The P(C) defect (site 3 of 4) in TiHf2C3 (P-3m1) (1 in 24) was studied in PET-MAD-S 1.6 (machine-learned potential), where its substitution energy equals 0.63 eV.

Within PBEsol, a (100)-oriented film of ordered Hf0.5Zr0.5SnS4 (about 12 Å thick) is found to have a theoretical minimum direct energy gap of 0.426 eV.

RuCa2H6 (Fm-3m) was studied in r²SCANh, where its theoretical E_gap equals 3.66 eV.

Within PBEsol, the Sc(Lu) defect in zircon-type lutetium orthovanadate (I41/amd) (1 in 8) is found to have a substitution energy of 0.63 eV.

Within vdW-DF-C09, auricupride (Cu3Au) is found to have a near-Fermi-level density of states (DOS, window half-width ≈ 0.4 eV) of 0.277 states/eV per atom.

Within optB88-vdW, the Pb(Sb) defect (site 2 of 3) in AuPd3La2Sb4 (C222) (1 in 12) is found to have a near-Fermi-level density of states (DOS, window half-width ≈ 0.4 eV) of 0.407 states/eV per atom.

Within BEEF-vdW, the (100) surface of U2Ni2In (P4/mbm) (7.4 Å film) is found to have a magnetic moment per atom of 0.91 μB/atom.

Within r2SCAN, the (110) surface plane of Hg2Ba (Imma) (10.8 Å film) is found to have a near-Fermi-level density of states (DOS, window half-width ≈ 0.2 eV) of 0.749 states/eV per atom.

Within AK13, orthorhombic silver gallium sulfide is found to have an average electron effective mass of 0.32 m_e.

Within LDA, Mg4Cd2Y3Ag3 (Imm2) (remark: doubtful: it includes the strain energy of another functional's geometry) is found to have an energy of mixing ΔE_mix (reference states: Mg2YAg and Cd2YAg, both in space group F-43m) of 3.341 meV atom⁻¹.

Within PBEsol, NaLa2FeO6 (R-3) is found to have a maximum local spin moment of 2.260 Bohr magnetons.

The (110) surface of HgZn2S3 (P21) (3.8 Å film) was studied in LDA (remark: doubtful: it includes the strain energy of another functional's geometry), where its E_surf equals 0.39 J m-2.

The Ca(Nb) defect in IrNb (P4/mmm) (1 in 16) was studied in PET-MAD-S 1.6 (machine-learned potential), where its substitution energy equals 1.46 eV.

Within PBEsol, the Mn(Ni) defect (site 2 of 2) in Ni6CoTi (P4/mmm) (1 in 24) is found to have a near-Fermi-level density of states (DOS, window half-width ≈ 0.4 eV) of 1.079 states/eV per atom, a spin polarization near the Fermi level of -49.10 %, a net spin magnetisation per cell of 16.95 Bohr magnetons and a maximum local spin moment of 2.632 Bohr magnetons.

Within vdW-DF3-opt2, the neutral Va(In) defect (site 3 of 3) in In5Sc3 (Cmmm) (32-atom cell) is found to have a near-Fermi-level density of states (DOS, window half-width ≈ 0.4 eV) of 0.697 states/eV per atom.

Within HSE06, ZrCs2Se3 (Cmcm) is found to have a theoretical largest E_g near the Fermi energy of 2.226 eV and a theoretical energy gap between occupied and unoccupied states of 2.226 eV.

Within vdW-DF3-opt2, V2Rh3 (Immm) (remark: doubtful: it includes the strain energy of another functional's geometry) is found to have a formation energy per atom of -0.35 eV per atom.

Within r2SCAN, Mg substituting for Ga (site 2 of 2) in Ga3AlSb4 (I222) (1 in 9) is found to have an a-axis length of 3.153 angstrom, a length of lattice vector b of 7.722 angstrom, a length of lattice vector c of 15.50 angstrom, a ⟨d⟩ from the doped site to its 6 NNs of 3.055 angstrom and a relative change in volume per atom of 0.556 %.

The (010) surface of GaAlS2Se (Cm) (11.2 Å film) was studied in PBEsol+D3(BJ) (remark: doubtful: it includes the strain energy of another functional's geometry), where its E_surf equals 0.60 J m-2.

Within PBEsol, PdLaGeN (P4/nmm) is found to have a softest optical mode frequency at q = 0 (negative if unstable) of 95.99 cm⁻¹.

The (10-10) surface of Ca3Ag3As2Sb (P-62m) (12.5 Å film) was studied in r2SCAN, where its E_surf equals 0.96 J m-2.

Within WC, the (110) surface plane of La2MgCa (P4/mmm) (14.1 Å film) is found to have a near-Fermi-level density of states (DOS, window half-width ≈ 0.2 eV) of 1.098 states/eV per atom.

Within r2SCAN, the H(O) defect (3-fold site) in Ca4Al6O13 (tetracalcium trialuminate) (I-43m) (1 in 26) is found to have an a-axis length of 8.802 angstrom, a ⟨d⟩ from the doped site to its 2 NNs of 1.729 angstrom and a relative change in volume per atom of 0.229 %.

As measured, undoped CuSbS2 (Pnma) has a band gap of 1.5 eV. A neutral Sb vacancy in CuSbS2 (P-1) (32-atom cell) was studied in LDA, where its theoretical largest E_g near the Fermi energy equals 0.880 eV and its theoretical energy gap between occupied and unoccupied states equals 0.000 eV.